DFT results

- non-crystalline HfO2 with an areal fluorine density of 6.7 atoms nm⁻², tetrakis(dimethylamido)hafnium adsorbed, simulation cell cross-section 1.19 nm²: transition-state theory on ωB97M-V//r2SCAN+rVV10 (remark: not checked against measurements; one patch of a glass that a learned potential made; the slab has a lower form) molecular desorption activation energy from the local Arrhenius slope at 250 °C 2.87 eV, log10 of the first-order rate constant for molecular desorption in s⁻¹ at 150 °C -11.0, log10 of the first-order rate constant for molecular desorption in s⁻¹ at 250 °C -4.4, log10 of the first-order rate constant for molecular desorption in s⁻¹ at 350 °C 0.0, log10 of the first-order rate constant for molecular desorption in s⁻¹ at 450 °C 3.2
- pristine (100) surface of TiN, reaction Si(nPr)Cl3 → SiC3H7Cl2* + Cl* (Si(nPr)Cl3 = trichloro(propyl)silane), A = 1.16 nm², P = 10 Pa: transition-state theory on r2SCAN+rVV10 (remark: this method missed its lab check on sticking probabilities; its electronic state is in doubt) log10 of the first-order pre-exponential factor for reaction of the adsorbed species in s⁻¹ at 250 °C 14.0, log10 of the rate constant from the adsorbed state in s⁻¹ at 250 °C 1.0, log10 kr (reverse reaction, kr in s⁻¹) at 250 °C -6.7, log10 of the reaction probability per impingement at T = 250 °C -0.5
- clean Ru(0001), bis(ethylcyclopentadienyl)ruthenium adsorbed on a full inhibitor layer of pinacolborane (bound by HBpin → BC6H12O2* + ½ H2; 2.5 per nm²), less one molecule per cell,, simulation cell cross-section 1.57 nm²: optB88-vdW//r2SCAN+rVV10 (remark: not checked against measurements) molecular adsorption energy (negative if bound) -0.53 eV
- a-SiO2 with a surface OH coverage of 4.1 per nm², reaction O-H* + RuCpEt(CO)2 → O-Ru(C5H5)(CO)2* + C2H6 (RuCpEt(CO)2 = dicarbonyl(cyclopentadienyl)(ethyl)ruthenium) at a full inhibitor layer of bis(dimethylamino)dimethylsilane (bound by SiMe2(NMe2)2 + H* → SiC4H12N* + C2H7N; 2.1 per nm²), less one molecule per cell,, A = 1.45 nm², P = 10 Pa: transition-state theory on rev-vdW-DF2//r2SCAN+rVV10 (remark: not checked against measurements; one patch of a glass that a learned potential made; the reference layer relaxed to a lower form; the slab has a lower form; with estimated vibrations) log10(net TOF / s⁻¹) at 150 °C, without competing reactions -15.3, log10(net TOF / s⁻¹) at 250 °C, without competing reactions -12.7, log10(net TOF / s⁻¹) at 350 °C, without competing reactions -10.8
- clean W(110), reaction [C6H5N]H* + Al(iBu)3 → [C6H5N]Al(iBu)2* + isobutane (Al(iBu)3 = triisobutylaluminium) at a full inhibitor layer of aniline (bound by aniline → C6H6N* + ½ H2; 2.7 per nm²), simulation cell cross-section 1.48 nm²: rev-vdW-DF2//r2SCAN+rVV10 (remark: not checked against measurements) energy of the transition state with respect to the separated reactants -0.08 eV, activation barrier from the adsorbed state 1.10 eV, reaction energy from the separated reactants to the adsorbed products -1.73 eV, ΔE_rxn (separated reactants → separated products) -1.25 eV